Calculated properties

* an interstitial H2 molecule in amorphous InGaZnO4 of low density (5.24 g/cm³), mean over sites beside voids: HSE06 (remark: a learned potential made the glass; not checked against measurements) minimum ΔE‡ for H₂ → M–H + OH in one hop (charge state 0) 0.53 eV, lowest single-hop migration barrier of H₂ in charge state 0 0.91 eV